First-principles data

- KVTe2 (R-3m): GGA-PBE largest atomic magnetic moment 2.09 Bohr magnetons, magnetisation μ_0M 0.19 T, magnitude of the spin polarisation P at the Fermi energy 99 %, energy gain of the FM state over the most stable alternative spin configuration 1 meV per magnetic atom
- CoAs2O4 (P42/mbc): r2SCAN+U largest atomic magnetic moment 2.59 Bohr magnetons, magnetisation μ_0M 0.00 T, energy gain of the FM state over the most stable alternative spin configuration -6 meV per magnetic atom